r²SCAN gives MgCd$_{3}$HgS$_{5}$ [R3m, No. 160] a conduction-band effective mass of 0.15 m₀.
PBEsol predicts that K$_{2}$GaCl$_{5}$ [I4mm, No. 107] has a conduction-band effective mass of 0.59 m₀.